Computed values

| Formula | Case | Method | Remark | Defect level (+2/0) above E$_{V}$ of a-InGa$_{3}$Zn$_{2}$O$_{8}$ [eV] | (+2/0) charge transition level below the CBM of amorphous InGa$_{3}$Zn$_{2}$O$_{8}$ [eV] | Defect level (+2/0) above E$_{V}$ of a-HfO$_{2}$ [eV] | (+2/0) charge transition level below the CBM of amorphous HfO$_{2}$ [eV] |
|---|---|---|---|---|---|---|---|
| oxygen vacancy (V_O) close to the interface between amorphous HfO$_{2}$ and amorphous InGa$_{3}$Zn$_{2}$O$_{8}$ | layer: amorphous HfO$_{2}$, distance from interface 1: 2.0 Å, bonded atoms: 3 Hf + 1 Zn | HSE | one site in one model; one charge is only metastable; includes a wider rearrangement of the stack; a lower structure may be missing; this method missed its lab check | 4.65 | -1.79 | 4.10 | 1.45 |